Simulation summary

Calculations on Tm2(SO4)3 [#60] with HSE (remark: 4f moments left out) yield a magnetization M of 0.0 μB/atom.
Calculations on a (211) slab of AgCu2SbSe4 [#82] with r2SCAN+rVV10 yield a surface energy per unit area of 0.4 J/m2.
Calculations on GdDy3Ni4 [#6] with r²SCAN yield a mean energy for a set of vacant lattice sites of 1.61 eV.
Calculations on a (110) slab of AgPd5Te8 [#216] with r²SCAN yield a surface energy per unit area of 0.4 J/m2.
Calculations on a (11-21) slab of LaCuIn [#189] with r²SCAN yield a r²SCAN ΔE_ads(H) of -0.864 eV.
Calculations on TiV3C2As2 [#156] with r²SCAN yield a shear modulus G of 135 GPa and a Young's modulus of elasticity of 333 GPa.
With r²SCAN, we obtain for Ag2CdO4 [#88] a compression modulus of 123 GPa.
Calculations on the point defect Tc(Al) in Al2WO6 [#162] with the study of a defect in HSE06 (with r2SCAN's lattice and size correction) yield a donor level below the CBM (HSE06) of 0.71 eV, a defect acceptor ionization energy E_A − E_V calculated with HSE06 of 3.35 eV and a min(E_T − E_V, E_C − E_T) for the deepest defect level in HSE06 of 1.21 eV.
With r2SCAN+U (on a learned potential's structures, which DFT didn't relax again where its forces were small, with any size correction from that potential's own relaxations), we obtain for double perovskite Ba2MnMoO6 a diffusion barrier of interstitial copper along the most favourable path of 0.246 eV.
With r2SCAN+rVV10, we obtain for a (010) slab of CrB-type ScGa a surface energy per unit area of 1.1 J/m2.
Calculations on RbYCdS3 [#63] with r2SCAN+rVV10 yield a shear modulus G of 19 GPa and a Young's modulus of elasticity of 47 GPa.
With r²SCAN, we obtain for Ag4Cd3Sn [#51] a volumetric mass density of 9.47 g/cc, a cohesive energy of 2.25 eV/atom and a density of states at the Fermi level of 0.28 per eV per atom.
Calculations on W5B18P [#156] with r²SCAN yield a formation energy per atom of 0.0 eV/atom.
Calculations on MgSnO3 [R3c] with HSE yield an electron Fermi-surface complexity factor calculated with the HSE06 hybrid functional of 1, an effective mass m* of electrons along the axis of smallest mass from the HSE06 hybrid functional of 0.32 m₀, a HSE06 electron effective mass along the heaviest direction of 0.33 m₀, an assured n-type complexity factor calculated with the HSE06 hybrid functional of 1, an assured DOS mass m_d* for electrons from HSE06 of 0.32 m₀ and a minimum direct CB1–CB2 splitting near the CBM (HSE06, up to 5 eV) of 4.05 eV.
Calculations on CsZn4P3 [#123] with r²SCAN yield an ε_elec from r2SCAN of 8.58.
Calculations on the neutral point defect Va(O) in LiInSiO4 olivine (O-rich) with r²SCAN yield an E_form of 5.2 eV.
With r2SCAN+rVV10, we obtain for CdC6O4N2H2 [#14] a shear modulus G of 14 GPa and a Young's modulus of elasticity of 35 GPa.
Calculations on In8RuSi7O28 [#8] with B3LYP yield a magnetization M of 0.0 μB/atom.
Calculations on ordered Ta0.5Nb0.5S2 [#6] with vdW-DF3-opt2 yield a volumetric mass density of 5.80 g/cc, an energy relative to competing phases of 5 meV per atom and a density of states at the Fermi level of 0.75 per eV per atom.
Calculations on CsNiAs [#129] with r2SCAN+rVV10 yield a formation energy per atom of -0.4 eV/atom.
Calculations on NaV3O7 [#62] with HSE yield a computed minimum direct band gap of 2.56 eV, a volumetric mass density of 3.27 g/cc and an energy relative to competing phases of 9 meV per atom.
With r²SCAN, we obtain for the (114) surface of Pd4GaGe [Pnma] a r²SCAN ΔE_ads(H) of -0.59 eV, a r²SCAN ΔE_ads(S) of -1.217 eV and a r²SCAN adsorption energy difference ΔE_H* − ΔE_S* of 0.63 eV.
With r2SCAN+rVV10, we obtain for Rb2SiS3 [#12] a formation energy per atom of -1.3 eV/atom.
Calculations on TlTiSbO6 [#149] with DD-r2SCANH with spin-orbit coupling yield a computed VBM–CBM gap of 3.5 eV.